DFT results

LuK2RbBr6 in R3, #146 by r2SCAN → ρ 3.474 g/cm^3, mean distance to the closest neighbouring atom 2.917 Å, lattice parameter a 8.062 Å, c lattice constant 20.84 Å, mean distance d_avg of the 6 nearest atoms from the Lu site 2.758 Å
Nb2HfN in P4/nmm, #129 by vdW-DF → average DOS within approximately ±0.2 eV of the Fermi level 0.912 states/eV per atom